Strontium-site lanthanum in åkermanite-type CuSr₂Si₂O₇ (1 out of 8) was studied in HSE06, where its computed electronic gap between occupied and empty levels equals 0.097 eV, its total magnetic moment per cell equals 3 μ_B and its max. atomic spin moment m_s equals 0.779 μ_B.

Zr2TiNbN4 in P-6m2 was studied in PET-MAD-S 1.6 (machine-learned potential), where its formation energy per atom equals -1.8 eV/atom.

Ta2Ru5As in Pbam was studied in r²SCAN+SOC, where its average DOS within approximately ±0.4 eV of the Fermi level equals 0.456 states/eV per atom.

Within HSE06, a neutral missing lanthanum atom in hexagonal AuLaSi in P6₃mc (24-atom host supercell) is found to have an average DOS within approximately ±0.4 eV of the Fermi level of 0.434 states/eV per atom.

Nitrogen-site boron in delta-WN (doped with 3.7% boron) was studied in rMS-RPBEl, where its average DOS within approximately ±0.4 eV of the Fermi level equals 0.471 states/eV per atom.

Neutral tin on the arsenic site in hexagonal SnTa₄C₂As in P6̄m2 (32-atom supercell, elemental reference states) was studied in optB88-vdW (remark: doubtful: it includes the strain energy of another functional's geometry), where its ΔE_f equals 2.4 eV.

Within r2SCAN, a slab model of the (001) surface of ZrSc₂Mg₂ (film thickness ~11 Å, plane indexed on the ordered lattice) is found to have an average DOS within approximately ±0.2 eV of the Fermi level of 0.931 states/eV per atom.

a trigonal Mo₂TiSiC₄(112̄0) slab in P3m1 (slab thickness = 5.0 Å) was studied in PBEsol, where its WF equals 4.2 eV.